crystal & space group & system & method & remark & result \\
\hline
CaCu2Al2(100) surface & I4/mmm, no. 139 & 4.1 Å film & DFT-r2SCAN & doubtful & density of states within about 0.2 eV of the Fermi level 0.585 states/eV per atom \\
HfSTe & P3m1, no. 156 & ultrathin sheet, 2 layers & DFT (LDA) & - & density of states within about 0.2 eV of the Fermi level 0.221 states/eV per atom \\
Ir3InAl2 & P4/mmm & - & MS1 & - & density of states within about 0.2 eV of the Fermi level 0.280 states/eV per atom \\
HfTa2Nb2 & R-3m & (10-11) surface, 11.7 Å film & DFT-HSE06 & - & density of states within about 0.2 eV of the Fermi level 1.152 states/eV per atom \\
PdNi5(11-20) surface & P-6m2, no. 187 & 5.1 Å film & HISS & - & density of states within about 0.2 eV of the Fermi level 0.217 states/eV per atom; spin polarisation near the Fermi level 18.71 %; largest spin moment on one atom 1.025 μB \\
La8PdSn2 & - & film with its surfaces parallel to the (001) planes, about 13 Å thick (on the ordered crystal's own axes), with Sc for the outermost La & DFT-r2SCAN & - & density of states within about 0.2 eV of the Fermi level 0.979 states/eV per atom \\
TaAl & I41/amd & (100) surface, 9.8 Å film & HSE03 & - & density of states within about 0.2 eV of the Fermi level 0.596 states/eV per atom \\
Ti4SbN2S & P-6m2 & (11-20) surface, 7.9 Å film & r2SCAN+D3(BJ) & - & density of states within about 0.2 eV of the Fermi level 0.506 states/eV per atom \\
Pt3Ni4 & R3m, no. 160 & - & DFT-PBEsol & - & density of states within about 0.2 eV of the Fermi level 1.565 states/eV per atom; spin polarisation near the Fermi level -65.00 %; largest spin moment on one atom 0.804 μB \\
SrGa2Al & Pnma & (001) surface, 11.4 Å film & WC & doubtful & density of states within about 0.2 eV of the Fermi level 0.422 states/eV per atom \\
Ca2Al3 & Fdd2 & (100) surface, 7.6 Å film & r2SCAN+D4 & - & density of states within about 0.2 eV of the Fermi level 0.630 states/eV per atom \\
Pt5Ni4Cu(110) surface & P4/mmm, no. 123 & 5.7 Å film & DFT-HSE06 & - & density of states within about 0.2 eV of the Fermi level 0.329 states/eV per atom; spin polarisation near the Fermi level -43.66 %; largest spin moment on one atom 1.435 μB \\